Simulation summary

Task: estimate the HSE06 result for tenorite (cupric oxide).
Answer: maximum atomic magnetic moment μ_max 0.70 Bohr magnetons and magnetization 0.00 T
As measured, it has an ordered moment of 0.65 μB (for Cu).